the reaction Ni(iPr-dad)2(g) + 25 O3(g) → Ni(s) + 12 CO2(g) + 4 HCN(g) + 13 H2(g) + 25 O2(g) + H2O(g) (iPr-dad: 1,4-diisopropyl-1,4-diazabutadiene) was studied in rev-vdW-DF2 (remark: this method missed its lab check, putting depositions too far uphill), where its reaction energy (electronic) equals -72.55 eV, its reaction free energy at 200 °C with each gas at 1 bar equals -94.29 eV, its reaction free energy at 300 °C with each gas at 1 bar equals -98.32 eV and its reaction free energy at 400 °C with each gas at 1 bar equals -102.31 eV.